At the PBEsol level, Fe6Al2PN in C2/m shows a density of states within about 0.2 eV of the Fermi level of 0.891 states/eV per atom, a spin polarisation near the Fermi level of -37.00 % and a largest spin moment on one atom of 1.780 μB.
At the HSE12s level, In3Se4 in No. 166 (uniaxial strain ∥ [1-100]: -3.6%) shows a density of states within about 0.2 eV of the Fermi level of 0.153 states/eV per atom.